Simulation summary

[DD-PBE0 on HSE06 geometries] rutile germanium(IV) oxide, substitutional Ga impurity at the Ge site (GaGe), charge 0, spin 1/2, about Cs symmetry, nucleus: Ge with 6 O at 1.83 to 1.97 Å, 1.97 Å from the atom with the most spin: ⁷³Ge NQCC (eQV_zz/h) = 23.1 MHz, Voronoi atomic spin population ρ = -0.008 electrons